{"compound": "tetragonal CoSn3", "space_group": "#142", "method": "r2SCAN", "formation energy [eV/atom]": 0.1}
{"compound": "monoclinic Pt2VSe6", "space_group": "#11", "method": "r²SCAN+rVV10", "formation energy [eV/atom]": -0.5}
{"compound": "tetragonal La3Co2Ga2N3", "space_group": "#139", "method": "r2SCAN", "formation energy [eV/atom]": -0.9}
{"compound": "orthorhombic La2NiPdSi4", "space_group": "#38", "method": "r2SCAN", "formation energy [eV/atom]": -0.9}
{"compound": "La2Mo2Si2C", "space_group": "C2/m", "method": "r2SCAN", "formation energy [eV/atom]": -0.6}
{"compound": "orthorhombic BaMg5Ga3", "space_group": "#63", "method": "r2SCAN", "formation energy [eV/atom]": -0.3}
{"compound": "monoclinic NaUVO5", "space_group": "#15", "method": "r²SCAN+U", "formation energy [eV/atom]": -2.8}
{"compound": "orthorhombic Rh5Al2Si", "space_group": "#55", "method": "r2SCAN", "formation energy [eV/atom]": -0.9}